DFT results

isolated neutral Ag–Au diatomic system, energies in the center-of-mass system, collision at zero impact parameter, lowest state found / scalar-relativistic r2SCAN (remark: not checked against measurements) / r$_{min}$(E = 1000 eV): 0.749 angstrom / r$_{min}$(E = 3000 eV): 0.551 angstrom
isolated neutral Ni–W diatomic system, energies in the center-of-mass system, collision at zero impact parameter, lowest state found / scalar-relativistic PBE0 (remark: not checked against measurements; lacks spin-orbit coupling, which matters here) / r$_{min}$(E = 1 eV): 1.763 angstrom / r$_{min}$(E = 3 eV): 1.661 angstrom / r$_{min}$(E = 10 eV): 1.485 angstrom / r$_{min}$(E = 30 eV): 1.288 angstrom / r$_{min}$(E = 100 eV): 1.058 angstrom